DFT results

Os (space group #194), free-standing (10-10) nanofilm (thickness 3.09 nm), 26 atomic layers, both surfaces Os-terminated and cleaved 0.79 Å above the next layer, T = 300 K, transport along [1-210] by r2SCAN (remark: not checked against measurements; magnetic here, unlike the bulk, perhaps spuriously; functionals differ widely on its moments) → ballistic conductance normalised to width 45.4 G₀/nm, ballistic Landauer conductance per cross-sectional area G/A 1.14 ×10¹⁵ S/m², ballistic conductance per unit area relative to bulk 0.970, relative conductivity σ/σ_bulk (constant-τ approximation, same τ for both) 0.849, majority-spin fraction of the ballistic conductance 50 %